Computed values

* Sr$_{6}$AsP$_{2}$At$_{3}$ (space group #15): LAK (remark: doubtful: it includes the strain energy of another functional's geometry) energy difference ΔE with respect to the C2/m arrangement having 67% dissimilar-atom pairs 0.003 meV/atom
* Fr$_{3}$CuAg$_{2}$Bi$_{2}$ (space group #12), C2/m ordering, 33% unlike pairs: HSE (remark: doubtful: it includes the strain energy of another functional's geometry) energy difference ΔE with respect to the C2/m arrangement having 67% dissimilar-atom pairs -1.334 meV/atom